the reaction SiBrI3* → SiI3* + Br* on Si-terminated tetragonal MoSi2(112) / rev-vdW-DF2 / Br-Si distance in the transition state (breaking bond): 2.37 Å / magnitude of the transition state's imaginary frequency (rigid slab): 44 cm-1 / net Bader charge on the adsorbate in the transition state: -0.29 e / zero-point correction to the forward barrier: -0.02 eV
surface decomposition of SiBrI* to SiI* + Br* on the Si termination of tetragonal-phase WSi<sub>2</sub>(112) / rev-vdW-DF2 / Br-Si distance in the transition state (breaking bond): 2.52 Å / magnitude of the transition state's imaginary frequency (rigid slab): 37 cm-1 / net Bader charge on the adsorbate in the transition state: -0.27 e / zero-point correction to the forward barrier: -0.01 eV